DFT results

## Rh3La2Ge in R-3m, neutral B in an interstitial position (B_i), 24-atom host supercell, chemical potentials taken from the elemental phases
r2SCAN-L results
remark: doubtful: it includes the strain energy of another functional's geometry
formation enthalpy: 1.85 eV

## tellurium disulfide in C2
RPA@r2SCAN results
remark: doubtful: the cell and its end members may not have kept one structure
mixing energy relative to S and Te in the P3221 structure: 12.24 meV atom⁻¹